Formula & System & Method & Remark & log10 of the stability constant at 25 °C \\
\hline
the aqueous equilibrium [Ni(H2O)6]²⁺ + C5H10NO2S⁻ ⇌ [Ni(C5H10NO2S)(H2O)3]⁺ + 3 H2O & ligand, in any protonation state: L-methioninate & LC-ωPBE-D3(BJ)/SMD//B3LYP-D4 with no outer waters & the same calculation in ωB97M-V/SMD missed its lab check; the method's mean absolute error on like measurements is 8.8 log units & 21.9 \\